First-principles data

Within PBE, Sr2SnTiO6 (space group Fm-3m) is found to have a cell volume per atom of 13.0 Å3/atom.

ScInN2 (space group No. 166) (at 6 GPa) was studied in PBE, where its cell volume per atom equals 11.9 Å3/atom.

Li4ScNbN4 (space group P2/m) was studied in PBEsol, where its cell volume per atom equals 9.4 Å3/atom.

Mg2SnO4 (magnesium orthostannate) (space group No. 55) was studied in r²SCAN, where its cell volume per atom equals 11.1 Å3/atom.